When an O monovacancy in ordered Hf0.5Zr0.5O2 in Pc, monoclinic (polar orthorhombic phase, Hf and Zr in alternate (001) planes, charge -1, spin 1/2, on the O site with 2 Hf and 2 Zr at a mean 2.19 Å, about C1 symmetry, nucleus: Zr with 6 O at 2.10 to 2.26 Å, 3.33 Å from the atom with the most spin) is calculated with r²SCAN on HSE06 geometries (remark: hardly checked against measurements for such a metal; much of the isotropic part may be the PAW potential's error; the isotropic part is numerically unsure by about 3 MHz; the orbital term is left out, and may be large; the isotropic part lacks core polarization; in a test radical the isotropic part was over 25% off the all-electron value), the isotropic ⁹¹Zr hyperfine coupling a is 22.3 MHz.

We ran PBEsol on HSE06 geometries on N on O's site next to a vacancy of O in monoclinic ZrO2 in P21/c (charge 0, spin 1/2, on the O site with 4 Zr at a mean 2.21 Å and the O site with 3 Zr at a mean 2.09 Å, about C1 symmetry, nucleus: Zr with 5 O at 2.06 to 2.29 Å and 1 N at 2.09 Å, 3.48 Å from the atom with the most spin) (remark: hardly checked against measurements for such a metal; much of the isotropic part may be the PAW potential's error; the isotropic part is numerically unsure by about 3 MHz; the orbital term is left out, and may be large; the isotropic part lacks core polarization) and found that its isotropic ⁹¹Zr hyperfine coupling a is -17.9 MHz.

We ran DD-PBE0 on HSE06 geometries on a Si monovacancy in O4SiZr in I4_1/amd, tetragonal (charge -1, spin 1/2, about C1 symmetry, nucleus: Zr with 8 O at 2.10 to 2.28 Å, 3.1 Å from the atom with the most spin) (remark: the state is in doubt; the isotropic part is numerically unsure by about 3 MHz; the isotropic part lacks core polarization) and found that its isotropic ⁹¹Zr hyperfine coupling a is 3.39 MHz.